In the lab, HgCu2GeS4 (I-42m) shows a melting point of 907 °C (congruent). Within DFT-PBEsol, stannite HgCu2GeS4 [I-42m, #121] is found to have a melting point of 962.8 K.